{"formula": "Y3In3ZrTe8", "sg": "R-3m", "xc": "PBEsol", "calculated gap between the highest occupied and lowest unoccupied levels [eV]": 0.000}
{"formula": "Ba₂LaO₆Ru", "sg": "R3̄, rhombohedral", "case": "Lu substituting for Ba (Lu_{Ba}), site fraction 1/6", "xc": "r2SCAN", "remark": "not the ground state", "calculated gap between the highest occupied and lowest unoccupied levels [eV]": 0.000}
{"formula": "Cd2Hg3Zn2Te7", "sg": "Cm", "xc": "HSE06", "calculated gap between the highest occupied and lowest unoccupied levels [eV]": 0.578}
{"formula": "InAl5P2As4", "sg": "Pm", "case": "neutral As vacancy (site 3 of 4), 24-atom cell", "xc": "LDA", "calculated gap between the highest occupied and lowest unoccupied levels [eV]": 0.000}